First-principles data

Crystal & Space group & System & Functional & Remark & Result \\
\hline
Al$_{3}$NiN & Pm-3m & on the lattice of Fe3NiN & DFT-r2SCAN & - & N(E) within ~0.2 eV of E$_{F}$ 0.221 states/eV per atom; maximum site-projected spin moment 0.000 Bohr magnetons \\
AlPt & Pm-3m & on the lattice of NiPt & DFT-PBEsol & - & N(E) within ~0.2 eV of E$_{F}$ 0.310 states/eV per atom \\
tellurium & Pm-3m & at 1 GPa & DFT-PBEsol & - & N(E) within ~0.2 eV of E$_{F}$ 0.538 states/eV per atom; mean Fermi speed 16.27 10⁵ m/s \\
inverse perovskite La$_{3}$InN & - & - & DFT (LDA) & - & N(E) within ~0.2 eV of E$_{F}$ 0.535 states/eV per atom \\
RuPd$_{2}$Ir$_{3}$Si$_{3}$ & Amm2 & - & DFT-PBEsol & - & N(E) within ~0.2 eV of E$_{F}$ 0.736 states/eV per atom \\
NaBiRu$_{2}$O$_{6}$ & Cmm2 & - & RPBE & - & N(E) within ~0.2 eV of E$_{F}$ 0.522 states/eV per atom \\
AlBNAs & P3m1 & on the lattice of AlBNP & revTPSS & - & N(E) within ~0.2 eV of E$_{F}$ 0.173 states/eV per atom \\
white tin (tin) & - & - & rev-vdW-DF2 & - & N(E) within ~0.2 eV of E$_{F}$ 0.526 states/eV per atom; mean Fermi speed 11.97 10⁵ m/s \\
RuPt2 & Immm & - & DFT-PBEsol & - & N(E) within ~0.2 eV of E$_{F}$ 1.608 states/eV per atom; mean Fermi speed 3.340 10⁵ m/s \\
CdHg$_{3}$SeTe$_{3}$ & P4/mmm & - & DFT-PBE & - & N(E) within ~0.2 eV of E$_{F}$ 0.506 states/eV per atom \\
RuZrS$_{4}$ & Cmmm & at 2.5 GPa & DFT-PBE & - & N(E) within ~0.2 eV of E$_{F}$ 0.592 states/eV per atom \\
Ni$_{2}$PtCuAl$_{2}$ & P-4m2 & at 5 GPa & DFT-PBEsol & - & N(E) within ~0.2 eV of E$_{F}$ 0.600 states/eV per atom \\
PbTi$_{2}$NbO$_{6}$ & P4/mmm & - & DFT-PBE & doubtful & N(E) within ~0.2 eV of E$_{F}$ 0.456 states/eV per atom; near-E$_{F}$ spin polarization 63.53 %; maximum site-projected spin moment 1.570 Bohr magnetons \\
ErZnPb & F-43m & - & DFT (LDA) & not the ground state & N(E) within ~0.2 eV of E$_{F}$ 5.377 states/eV per atom; mean Fermi speed 0.365 10⁵ m/s; near-E$_{F}$ spin polarization -95.95 %; maximum site-projected spin moment 2.291 Bohr magnetons \\
Pt$_{3}$In$_{3}$Ga$_{2}$ & Pmm2 & - & DFT-PBEsol & - & N(E) within ~0.2 eV of E$_{F}$ 0.335 states/eV per atom \\
Ag3In & P-3m1 & +1.2% biaxial strain in the (0001) plane & WC & - & N(E) within ~0.2 eV of E$_{F}$ 0.280 states/eV per atom; mean Fermi speed 11.36 10⁵ m/s \\
theta-CuGa$_{2}$ & - & -2.25% biaxial strain in the (001) plane, other dimensions held & PW91 & - & N(E) within ~0.2 eV of E$_{F}$ 0.248 states/eV per atom; mean Fermi speed 10.99 10⁵ m/s \\
ZrTaSe$_{4}$ & - & ultrathin sheet, +0.8% biaxial strain in its plane & DFT (LDA) & - & N(E) within ~0.2 eV of E$_{F}$ 0.372 states/eV per atom; E$_{strain}$ 1.464 meV/atom; mean in-plane 2D stress (positive = tensile) 0.768 N/m \\
dihafnium nitride & P4$_{2}$/mnm & +1% biaxial strain in the (001) plane & DFT-PBE & - & N(E) within ~0.2 eV of E$_{F}$ 0.410 states/eV per atom \\
W$_{4}$Nb & I4/mmm & - & SCAN & - & N(E) within ~0.2 eV of E$_{F}$ 0.314 states/eV per atom \\
MoReS$_{4}$ & Cm & -0.5% biaxial strain in the (100) plane & optB88-vdW & - & N(E) within ~0.2 eV of E$_{F}$ 0.430 states/eV per atom \\
MgGe2SnTe5 & P3m1 & -1% uniaxial strain along [0001] & DFT (LDA) & - & N(E) within ~0.2 eV of E$_{F}$ 0.582 states/eV per atom \\
Sn7C & P3m1 & - & DFT-PBEsol & doubtful & N(E) within ~0.2 eV of E$_{F}$ 0.335 states/eV per atom \\
Li$_{2}$AuGa & F-43m & - & DFT (LDA) & - & N(E) within ~0.2 eV of E$_{F}$ 0.285 states/eV per atom; mean Fermi speed 10.60 10⁵ m/s \\